We ran r²SCAN's bands fitted to HSE06's (with spin-orbit coupling) on changchengite (BiIrS) and found that its band gap of the bands used, in HSE06 with spin-orbit coupling is 1.20 eV.
When SrSn2O3 (Pnma) is calculated with r²SCAN's bands fitted to HSE06's (with spin-orbit coupling), the band gap of the bands used, in HSE06 with spin-orbit coupling is 1.45 eV.
We ran r²SCAN's bands fitted to HSE06's (with spin-orbit coupling) on Ag2 Ga2 Se3 Te1 (C2, no. 5) and found that its band gap of the bands used, in HSE06 with spin-orbit coupling is 1.25 eV.
When Cu1 Hf1 Rb1 Se3 (Cmcm, no. 63) (temperature: 600, bands: hse06, carriers: electrons, doping: 19) is calculated with r²SCAN's bands fitted to HSE06's (with spin-orbit coupling), the band gap of the bands used, in HSE06 with spin-orbit coupling is 1.12 eV.
We ran r²SCAN's bands fitted to HSE06's (with spin-orbit coupling) on Bi1 Ru1 Te1 (P21/c, no. 14) and found that its band gap of the bands used, in HSE06 with spin-orbit coupling is 0.76 eV.
We ran r²SCAN's bands fitted to HSE06's (with spin-orbit coupling) on Cd1 Ga1 S1 Sb1 (R3m, no. 160) and found that its band gap of the bands used, in HSE06 with spin-orbit coupling is 0.68 eV.
We ran r²SCAN's bands fitted to HSE06's (with spin-orbit coupling) on Mg2GaSbO6 (R3) and found that its band gap of the bands used, in HSE06 with spin-orbit coupling is 4.45 eV.
We ran r²SCAN's bands fitted to HSE06's (with spin-orbit coupling) on lead selenohypodiphosphate (P21/c, no. 14) (temperature: 900, bands: hse06, carriers: electrons, doping: 19) and found that its band gap of the bands used, in HSE06 with spin-orbit coupling is 2.04 eV.
We ran r²SCAN's bands fitted to HSE06's (with spin-orbit coupling) on Cs2 P2 S6 (Immm, no. 71) and found that its band gap of the bands used, in HSE06 with spin-orbit coupling is 2.91 eV.
We ran r²SCAN's bands fitted to HSE06's (with spin-orbit coupling) on zinc-blende CdSe (F-43m) and found that its band gap of the bands used, in HSE06 with spin-orbit coupling is 1.39 eV.
When sphalerite-type cadmium(II) telluride is calculated with r²SCAN's bands fitted to HSE06's (with spin-orbit coupling), the band gap of the bands used, in HSE06 with spin-orbit coupling is 1.40 eV.
When LiMg2InTe4 (I-42m) is calculated with r²SCAN's bands fitted to HSE06's (with spin-orbit coupling), the band gap of the bands used, in HSE06 with spin-orbit coupling is 2.45 eV.
We ran r²SCAN's bands fitted to HSE06's (with spin-orbit coupling) on BiGeTe3 (R-3) (temperature: 600, bands: hse06, carriers: electrons, doping: 19) and found that its band gap of the bands used, in HSE06 with spin-orbit coupling is 0.16 eV.
We ran r²SCAN's bands fitted to HSE06's (with spin-orbit coupling) on Ga1 Ge1 P1 Sr2 (P21/m, no. 11) and found that its band gap of the bands used, in HSE06 with spin-orbit coupling is 0.43 eV.
When Ge2 Si1 Sn1 (I-42d, no. 122) is calculated with r²SCAN's bands fitted to HSE06's (with spin-orbit coupling), the band gap of the bands used, in HSE06 with spin-orbit coupling is 0.92 eV.
We ran r²SCAN's bands fitted to HSE06's (with spin-orbit coupling) on Bi4 Cd1 Se7 (P21/m, no. 11) (temperature: 900, bands: hse06, carriers: electrons, doping: 19) and found that its band gap of the bands used, in HSE06 with spin-orbit coupling is 0.62 eV.
We ran r²SCAN's bands fitted to HSE06's (with spin-orbit coupling) on Nb2 Pd3 Se8 (Pbam, no. 55) and found that its band gap of the bands used, in HSE06 with spin-orbit coupling is 0.88 eV.
When Sn2Se3 (Pnma) is calculated with r²SCAN's bands fitted to HSE06's (with spin-orbit coupling), the band gap of the bands used, in HSE06 with spin-orbit coupling is 0.46 eV.
When Ba1 Cu1 La1 S3 (Pnma, no. 62) is calculated with r²SCAN's bands fitted to HSE06's (with spin-orbit coupling), the band gap of the bands used, in HSE06 with spin-orbit coupling is 1.92 eV.
When Ca3 N1 Sb1 (Pm-3m, no. 221) is calculated with r²SCAN's bands fitted to HSE06's (with spin-orbit coupling), the band gap of the bands used, in HSE06 with spin-orbit coupling is 0.95 eV.
We ran r²SCAN's bands fitted to HSE06's (with spin-orbit coupling) on CsK2Ag3As2 (R-3m) and found that its band gap of the bands used, in HSE06 with spin-orbit coupling is 1.47 eV.
When tristrontium diphosphide (I-42d, no. 122) is calculated with r²SCAN's bands fitted to HSE06's (with spin-orbit coupling), the band gap of the bands used, in HSE06 with spin-orbit coupling is 0.65 eV.
We ran r²SCAN's bands fitted to HSE06's (with spin-orbit coupling) on Cu3 Nb1 Se2 Te2 (Cmm2, no. 35) and found that its band gap of the bands used, in HSE06 with spin-orbit coupling is 1.65 eV.
We ran r²SCAN's bands fitted to HSE06's (with spin-orbit coupling) on CuIn5Te8 (P-42m) and found that its band gap of the bands used, in HSE06 with spin-orbit coupling is 0.88 eV.